{"formula": "B-doped InGaZnO4 (R3m, 25% of Zn sites substituted, 3.1×10²¹ cm⁻³)", "case": "Ga and Zn on separate crystal planes, periodically arranged neutral dopants, cell fixed to the undoped r2SCAN one, site point group m, spin-orbit interaction omitted", "xc": "LAK on r²SCAN geometries", "remark": "the same calculation in HSE06 missed its lab check; the host is distorted throughout the cell; another form is close in energy, and other methods may prefer it", "calculated electron-induced band gap change in the pristine host (jellium model, equal carrier density) [eV]": 0.034, "optical band gap widening (undoped host, same electron concentration, jellium background) [eV]": 2.003, "m*_opt (undoped host + jellium, same electron concentration) [m_0]": 0.644, "Drude plasma frequency of the pristine host with the same electron concentration and a uniform compensating background [eV]": 2.56}
{"formula": "solid Fe(C17H23)2 (C17H23 has SMILES CC(C)(C)c1c[c-](C(C)(C)C)c2ccccc12)", "case": "molecular crystal, sp. gr. P21/c, Z(primitive) = 4", "xc": "PBE0-D4//rev-vdW-DF2", "remark": "the same calculation in rev-vdW-DF2 missed its lab check on differences between like compounds", "electronic energy change on sublimation (no vibrational terms) [kJ/mol]": 125.1, "sublimation enthalpy at 298 K, estimated as the static lattice energy magnitude minus 2RT [kJ/mol]": 120.2, "D4 dispersion contribution to the static sublimation energy [kJ/mol]": 153.3}
{"formula": "chd adsorbed on Ir(111) precovered with 1.9 hfac per nm²", "case": "1.61 nm² cell, chd: 1,3-cyclohexadiene, hfac: hexafluoroacetylacetonate", "xc": "RPBE//rev-vdW-DF2", "remark": "the same calculation in rev-vdW-DF2 missed its lab check on clean surfaces", "adsorbate binding energy (negative = attractive) [eV]": -0.09}
{"formula": "clean AlN(10-10)", "case": "C atom (bonded to H, 2 C and Ru; one of 7 alike) of intact adsorbed Ru(EtCp)2, θ = 0.59 nm⁻²", "xc": "r²SCAN on r²SCAN+rVV10 geometries", "remark": "partly dissociated, with a bond stretched by over 18%", "C Bader charge (ground state) [e]": -0.15, "final-state partial charge on C from Bader analysis, including the charge of the core hole [e]": -1.23, "Bader electron gain ΔN of the adsorbate in response to core ionization (overestimates the transferred charge)": 0.24, "highest minus lowest initial-state C 1s core-level shift (CLS) among like atoms [eV]": 0.69}
{"formula": "isolated In adatom at the B-type step (triangular microfacet) on Zn(0001)", "xc": "DFT-PBEsol", "remark": "the same calculation in r2SCAN+rVV10 missed its lab check on metal adatoms", "adsorption energy at the step foot, relative to the free atom (negative = bound) [eV]": -2.703}
{"formula": "amorphous InGaZnO4 with a surface OH density of 6.9 nm⁻²", "case": "loss peak (mostly the antisymmetric C-H stretch of CH3 bonded to Al) in the infrared difference spectrum (after less before, reacting groups only, field normal to the surface, 20 cm-1 line width) of the step O-H* + O-AlMe2* → (O)2AlMe* + CH4 (earlier: AlMe3 monomer binds at O-H and loses Me as CH4), cell area 1.2 nm²", "xc": "r²SCAN+rVV10", "remark": "such values missed their lab check in r2SCAN+rVV10; one small patch, and a learned potential made the glass; noisy force constants; the product may have lower forms", "harmonic vibrational wavenumber ν̃ [cm⁻¹]": 3060}
{"formula": "amorphous indium gallium zinc oxide with an atomic ratio of In:Ga:Zn = 5:1:6", "case": "O atom (bonded to 3 In and 1 Zn; 3.26 Å from the defect) at an O vacancy holding one H (charge -1; as H on metal; the missing O was bonded to 3 In and 1 Zn; nearest metals Zn at 1.7 Å, In at 1.9 Å, In at 2.7 Å, Zn at 3.1 Å and In at 3.2 Å)", "xc": "HSE06 on r²SCAN geometries", "remark": "such values missed their lab check; a learned potential made the glass; metals trap two of the electrons, and in HSE06 such forms are almost never as stable as charge +1", "¹⁷O quadrupole coupling C_Q (eQV_zz/h) [MHz]": -1.79}
{"formula": "Nb4N3", "sg": "I4/mmm", "case": "bound Cl–vacancy pair, with the vacancy on the Nb site,, energetically preferred Nb site, 5 Nb and 8 N in the coordination shell of Cl", "xc": "DFT (r2SCAN)", "closest Cl-Nb contact [Å]": 2.52, "closest Cl-N contact [Å]": 2.91, "Cl–vacancy distance (vacancy on the nearest ideal Nb site) [Å]": 1.71}
{"formula": "H-terminated 4H-SiC(000-1) (one H per top C atom) after adsorption of 6.1 HF per nm²", "case": "removal of one surface atom as CF4(g), 0.98 nm² surface cell", "xc": "RPBE//r²SCAN+rVV10", "remark": "not checked against measurements; a rebuilt layer, which a real surface needn't reach; an upper bound; on the hexagonally stacked one of this polytype's two terraces", "ΔE_rem (minimum over sites found, any ligands supplied by the surface) [eV]": 8.85}
{"formula": "the aqueous cleavage of the Si-O bond of Si(OH)3-OAs(OH)2 (a cluster model of arsenic-doped oxide) by H3PO4 with H3O⁺", "case": "3 further explicit waters, etchant at 1 mol/L, its parts already together, associative path", "xc": "LC-ωPBE-D3(BJ)/SMD//B3LYP-D4", "remark": "this method missed its lab check", "G(TS1) − G(separated reactants) for Si–O bond formation with H transfer at 25 °C [kJ/mol]": 44.3, "Gibbs energy of the addition intermediate at 25 °C measured from the isolated reactants [kJ/mol]": 30.4, "G_rel of the second TS (Si–O bond rupture with 2 H transfers, 25 °C, isolated reactants = 0) [kJ/mol]": 53.6, "ΔG of the product complex vs. separated reactants (25 °C) [kJ/mol]": 10.7}
{"formula": "aqueous-phase [Sn(C2O4)2(H2O)2]", "case": "octahedral, singlet, ligand bound by 4 carboxyl O; ligand, in any protonation state: oxalate", "xc": "B3LYP-D4/C-PCM with no outer waters", "shortest tin–carboxyl oxygen bond length [Å]": 2.055, "longest Sn–O(carboxyl) bond length [Å]": 2.070, "tin–water bond length [Å]": 2.149}
{"formula": "bare NiSi (010) substrate (Pnma axes, b < a, c)", "case": "O atom (bonded to C, and to Si of the surface) of intact adsorbed dicobalt hexacarbonyl tert-butylacetylene, θ = 0.44 nm⁻²", "xc": "PBEsol ΔSCF on r²SCAN+rVV10 geometries", "remark": "its lab check passed, but had no case like this; the thin slab distorts; the surface is metastable, as it has a lower form; partly dissociated, with a bond stretched by over 18%; a bond of the surface opens", "O 1s core-level binding energy relative to EF (calibrated against one experimental peak) [eV]": 532.47}
{"formula": "tetragonal (P42/nmc) Hf0.5Zr0.5O2 co-doped with 6.25 at.% Mg and 6.25 at.% W (cation basis)", "case": "σ = 0, single SQS configuration, Hf14Zr14Mg2W2O64", "xc": "r²SCAN+rVV10", "remark": "the tetragonal cell is distorted, and is tetragonal only on average", "ECN of W": 5.1, "mean bond distance of W to its bonded neighbours [Å]": 1.881, "ECN of O": 3.1, "mean bond distance of O to its bonded neighbours [Å]": 2.100}
{"formula": "the aqueous cleavage of the Si-H bond of SiH(GeH3)(OH)-H (a cluster model of SiGe) by HF", "case": "3 further explicit waters, etchant at 1 mol/L, associative path", "xc": "ωB97M-V/C-PCM//B3LYP-D4", "remark": "this method missed its lab check", "ΔG(separated reactants → reactant complex) at 25 °C [kJ/mol]": 24.8, "Gibbs energy of the addition intermediate at 25 °C measured from the isolated reactants [kJ/mol]": 63.9, "ΔG‡ of TS2 (Si–H scission with H transfer, 25 °C) measured from the separated reactants [kJ/mol]": 73.5, "ΔG of the product complex vs. separated reactants (25 °C) [kJ/mol]": -70.8}
{"formula": "monoclinic ZrO2", "sg": "P2_1/c", "case": "Hf_Zr-N_O associate, charge +2, spin 1/2, on the O site with 3 Zr at a mean 2.09 Å, about C1 symmetry, nucleus: O with 1 Hf at 2.06 Å and 2 Zr at 2.08 to 2.13 Å, 2.71 Å from the atom with the most spin", "xc": "hybrid DFT (HSE06)", "p-orbital spin population in the atom's PAW sphere [electrons]": 0.021}
{"formula": "amorphous In-Zn oxide (In:Zn = 1:1)", "case": "O atom (neighbours In at 2.03 Å (which has 4 O), In at 2.23 Å (5 O), In at 2.30 Å (6 O), In at 2.32 Å (6 O)), defect-free, quenched sample 6, 1 eV broadening, energy scale calibrated to ZnO's measured peak", "xc": "LAK with a full core hole on r²SCAN geometries", "remark": "not checked against measurements; a learned potential made the glass", "σ_peak (O K-edge absorption, 1st of 4 peaks) [Mb]": 0.70, "oxygen K-edge photoabsorption cross section at peak 2 of 4 [Mb]": 0.73, "O K-edge XANES intensity at the top of peak 3 of 4 (as a cross section) [Mb]": 0.57, "O K-edge absorption cross section at the 4th of 4 peaks [Mb]": 0.36}
{"formula": "N_Se-substituted γ-InSe (R3m) at an N fraction of 3.12% on the Se site, 5.3×10²⁰ cm⁻³", "case": "bulk layered host, neutral dopant superlattice, site next to 3 In on the +z side of its layer, pristine r2SCAN+rVV10 lattice constants, dopant site symmetry 3m, without spin-orbit coupling", "xc": "LAK on r²SCAN+rVV10 geometries", "remark": "not checked against measurements; another form is close in energy, and other methods may prefer it; its carriers are neither clearly free nor bound; the valence band edge is ill-defined", "ΔE on doping, lowest split VBM level (minority spin) [eV]": -0.244, "spectral weight of the lowest-energy component of the split valence band maximum in the minority-spin channel [%]": 43, "energy shift on doping of the second-lowest component of the split valence band maximum in the minority-spin channel [eV]": 0.309, "VBM spectral weight in the second lowest of its split levels (minority spin) [%]": 52}
{"formula": "a-HfO2/a-In2O3 stack", "case": "In atom (bonded to 5 O at 2.07 to 2.46 Å and 1 S at 2.68 Å; bonded to the added S; 0.9 Å into the amorphous HfO2 from the interface) at an O vacancy with added S (charge +6; 2.2 Å into the amorphous HfO2 from the interface) in a stack", "xc": "HSE06 ΔSCF", "remark": "atoms' shifts narrowly missed their lab check; one small model of the interface; includes a wider rearrangement of the stack; includes this model's interface dipole", "In 3d chemical shift from the average binding energy in the bulk-like region of the amorphous In2O3 in the absence of the defect [eV]": 1.02}
{"formula": "elementary step H2* → 2H* on Mo(110) in the presence of 2.3 acac* per nm²", "case": "1.75 nm² cell, acac: acetylacetonate", "xc": "r²SCAN+rVV10//rev-vdW-DF2", "remark": "the same calculation in rev-vdW-DF2 missed its lab check on clean surfaces' barriers; the layer has a lower arrangement that the search missed", "forward barrier Ea,fwd, referenced to the adsorbed reactant [eV]": 0.12, "Ea of the reverse step, with the products adsorbed apart as the reference [eV]": 1.28, "ETS relative to the gas-phase reactant [eV]": -0.49}
{"formula": "polar orthorhombic HfO2", "sg": "Pca2_1", "case": "Ti_Hf-V_O associate, charge -2, spin 1, on the O site with 4 Hf at a mean 2.18 Å, about C1 symmetry, nucleus: Ti with 6 O at 2.19 to 2.36 Å, part of the defect and with the most spin", "xc": "DD-PBE0 on HSE06 geometries", "remark": "transition-metal guests' couplings missed their lab check; much of the isotropic part may be the PAW potential's error; the electron may be partly the host's own; the orbital term is left out, and may be large", "A_iso(⁴⁷Ti) [MHz]": 31.4}
{"formula": "the reaction Ni(CH2CHCH2)(Cp)* → Ni(cyclo[CCHCHCHCH])(CH2CHCH2)* + H* on Al/Ni-terminated NiAl(110) precovered with 22.4 Ni per nm²", "case": "0.94 nm² cell", "xc": "optB88-vdW//rev-vdW-DF2", "remark": "the same calculation in rev-vdW-DF2 missed its lab check on clean surfaces' barriers; the barrier may be too high, as the path starts above the reactants' lowest state; only an estimate, as no saddle converged", "ETS relative to the gas-phase reactant [eV]": -2.10}
{"formula": "orthorhombic SrBi2Ta2O9", "sg": "Cmc2_1", "case": "Ni_Sr center", "xc": "DFT (r2SCAN)", "remark": "this charge state isn't settled", "minimum Ni–O interatomic distance in charge state +2 [Å]": 1.82, "off-centre displacement of the Ni atom at charge +2 [Å]": 1.16, "minimum Ni–O interatomic distance in charge state +1 [Å]": 1.91, "off-centre displacement of the Ni atom at charge +1 [Å]": 1.10, "minimum Ni–O interatomic distance in charge state 0 [Å]": 1.99, "off-centre displacement of the Ni atom at charge 0 [Å]": 0.87}
{"formula": "hydroxylated (0001) surface of α-Al2O3 with a bridging OH density of 15.3 nm⁻²", "case": "C atom (in C12H29N3Ta; bonded to 3 H and C; one of 7 alike) of the adsorbed product of the step O-H* + Ta(NtBu)(NEt2)3 → O-Ta(NtBu)(NEt2)2* + HNEt2, θ = 0.73 nm⁻²", "xc": "PBEsol ΔSCF on r²SCAN+rVV10 geometries", "remark": "its lab check passed, but had no case like this; the product may have lower forms", "C 1s BE (vs. E_vac of the adsorbate-free surface, one-point calibration to experiment) [eV]": 288.73}
{"formula": "In-Ga-O in the amorphous phase (In:Ga at. ratio 1:1)", "case": "O atom (bonded to 1 In and 2 Ga; 3.01 Å from the defect) at interstitial H (charge -1; as H on metal; nearest metals In at 1.8 Å, In at 2.0 Å, Ga at 3.1 Å, Ga at 3.5 Å and Ga at 3.7 Å)", "xc": "DFT (r2SCAN)", "remark": "not checked against measurements; a learned potential made the glass; usually not the lowest form at this charge; without the cell's charged background, about 0.2 eV higher per unit of positive charge; with the core hole its sign may differ", "initial-state O 1s core-level binding energy shift relative to the O average in the defect-free film [eV]": 0.17, "defect-induced initial-state shift in the O 1s binding energy of the same atom [eV]": -0.13}